First-principles data

* BN (F-43m), Zr on B's site: DD-RSH-CAM (remark: not converged with the cell's size; less sure for a partly filled d or f shell; this method missed its lab check) E(+/0) - E<sub>VBM</sub> 5.16 eV, E<sub>CBM</sub> - E(+/0) 1.38 eV
* amorphous In-Zn oxide (In:Zn = 1:2), O atom (bonded to 2 In and 2 Zn; 3.10 Å from the defect) at interstitial H (charge -1; as a hydroxyl; nearest metals Zn at 2.4 Å, Zn at 2.5 Å, In at 2.6 Å, In at 2.6 Å and In at 2.8 Å): HSE06 on r²SCAN geometries (remark: such values missed their lab check; a learned potential made the glass; it may ionize in a larger cell; metals trap two of the electrons, and in HSE06 such forms are almost never as stable as charge +1; includes a lasting rearrangement of the glass) nuclear quadrupole coupling constant C_Q of ¹⁷O 3.42 MHz